CH3C(C)OH on Rh(111); r2SCAN+rVV10//rev-vdW-DF2 (remark: the same calculation in rev-vdW-DF2 missed its lab check; the slab's lower magnetic state isn't used); E_form (ref. CH4(g), H2O(g), H2(g)) 2.58 eV
amorphous phase of In-Ga-Zn-O with 1:1:2 cation stoichiometry, Zn atom (bonded to 4 O; 3.73 Å from the defect) at an O vacancy holding two H (charge +2; as one H on metal and a hydroxyl; the missing O was bonded to 3 In and 1 Zn; nearest metals Zn at 1.9 Å, In at 2.0 Å, In at 2.3 Å, In at 2.9 Å and Zn at 3.7 Å); LAK on r2SCAN geometries (remark: such values missed their lab check; a learned potential made the glass); ⁶⁷Zn quadrupole coupling constant (C_Q) -36.7 MHz
intermediate of the gas-phase silylation Rh(EtCp)(chd) + SiH4 → Rh(SiH3)(chd) + EtCpH, singlet, whose only reacting bonds are the old Rh-C and the new Rh-Si; EtCpH: 1-ethylcyclopentadiene, chd: 1,3-cyclohexadiene; PW6B95-D3(BJ)//ωB97X-D3(BJ) (remark: not checked against measurements); ΔH(298 K) relative to separated reactants -13.2 kJ mol⁻¹
tetragonal ZrO2, Ru interstitial (Ru_i); DD-RSH-CAM (remark: this charge state isn't settled); shortest Ru–O bond length, q = +6 1.88 Å; shortest Ru–O bond length, q = +3 1.98 Å; shortest Ru–O bond length, q = +2 2.03 Å; shortest Ru–O bond length, q = +1 2.02 Å; shortest Ru–O bond length, q = 0 2.02 Å
Si, Au interstitial (Au_i), charge 0, spin 1/2, about Td symmetry, nucleus: Si with 4 Si at 2.34 to 2.44 Å and 1 Au at 2.49 Å, 2.49 Å from the atom with the most spin, mean of 4 alike; r2SCAN on HSE06 geometries (remark: this charge is never the stable one; probably depends on the cell's size); integrated spin magnetization in the atom's Voronoi volume 0.022 electrons
isolated neutral Kr–Bi atom pair, lowest-energy state found, zero impact parameter, as a function of c.m. collision energy; scalar-relativistic CCSD(T) (remark: not checked against measurements); distance of closest approach r0 at E = 300 eV 0.986 Å; distance of closest approach r0 at E = 1000 eV 0.728 Å; distance of closest approach r0 at E = 3000 eV 0.527 Å
CH3CH(CH3)CH3* decomposition to CH3C(CH3)CH3* + H* over Mo/N-terminated β-Mo2N(001); harmonic transition-state theory on r2SCAN+rVV10//rev-vdW-DF2 (remark: the same calculation in rev-vdW-DF2 missed its lab check on barriers); decadic logarithm of the forward rate coefficient in s⁻¹ at 200 °C 3.8; decadic logarithm of the forward rate coefficient in s⁻¹ at 300 °C 5.3; decadic logarithm of the forward rate coefficient in s⁻¹ at 400 °C 6.3; log10(k_rev/s⁻¹) at 300 °C, per site at unit coverages 4.0; log10 of the reactive sticking coefficient at 300 °C -4.6
substitutional nitrogen impurity (N_O) in amorphous In-Ga-Zn-O of composition In:Ga:Zn = 1:1:4, at an O site with original Zn–O bonds of 1.97 and 1.97 Å and In–O bonds of 2.08 and 2.48 Å; HISS (remark: a learned potential made the glass; not checked against measurements, and a related check on crystals missed; a single hole may be bound too weakly; one site in one model); effective correlation energy U_eff 0.15 eV